Simulation summary

Calculations on BaMgPF [P4/nmm] with hybrid DFT (HSE06) yield an electronic part of the relative permittivity (εel) of 5.03, a RI of 2.24, a birefringence of 0.303, a R (below Eg) of 0.147 and an αel of 12.1 Å³ per formula unit. Calculations on Ba2SrSc2O6 [I4/mmm] with DFT (r2SCAN) yield a static εr of 17.9. Calculations on LiUO2(AsO4)·4H2O [P4/n] with r2SCAN+rVV10 yield a first-neighbor distance r(H–O) of 0.98 angstrom, a first-neighbor distance r(As–O) of 1.68 angstrom, a first-neighbor distance r(U–O) of 1.79 angstrom and a first-neighbor distance r(Li–O) of 1.95 angstrom. With DFT (r2SCAN), we obtain for TlAs2O6 [P-31m] a formation energy relative to the convex hull of 0.0 meV/atom, an energy of cohesion of 4.00 eV atom⁻¹, a theoretical density of 6.53 g/cm^3 and a formation energy per atom including spin-orbit coupling of -1.218 eV atom⁻¹. With DFT (r2SCAN), we obtain for ZrGeO4 [I41/a] (at 600 K) a lattice thermal conductivity (κl) along [100] of 7.5 W/(m K), a κ_lat (b axis) of 7.5 W/(m K) and a c-axis lattice thermal conductivity of 5.0 W/(m K). With DFT (r2SCAN), we obtain for Be2SnGeP4 [I-4] (at 600 K) a lattice thermal conductivity (κl) along [100] of 19 W/(m K), a κ_lat (b axis) of 19 W/(m K) and a c-axis lattice thermal conductivity of 16 W/(m K). With HSE06 with spin–orbit coupling, we obtain for p-type carriers in CuSnSeF [P4/nmm] a thermoelectric power (TEP) at 300 K with doping of 1e+18 per cubic centimetre of 611 μV/K, a thermoelectric power (TEP) at 300 K with doping of 1e+19 per cubic centimetre of 413 μV/K, a thermoelectric power (TEP) at 300 K with doping of 1e+20 per cubic centimetre of 221 μV/K and a thermoelectric power (TEP) at 300 K with doping of 1e+21 per cubic centimetre of 69 μV/K. Calculations on SrCaTeSe [R3m] (at 300 K) with r2SCAN+rVV10 yield a phonon frequency below which 50% of the heat is carried for a grain size of 100 nm of 67 cm-1 and a phonon frequency below which 90% of the heat is carried for a grain size of 100 nm of 116 cm-1.